According to hybrid DFT (HSE06), the Ta$_\text{Ga}$ defect in chalcopyrite copper gallium selenide (space group No. 122) (1 in 10) (remark: doubtful: it includes the strain energy of another functional's geometry) has a substitution energy E$_{sub}$ of 1.8 eV. At the hybrid DFT (HSE06) level, B substituting for Si (site 1 of 4) in Ge2Si2C (space group Imm2) (1 in 20) (remark: doubtful: it includes the strain energy of another functional's geometry) shows a substitution energy E$_{sub}$ of -0.4 eV.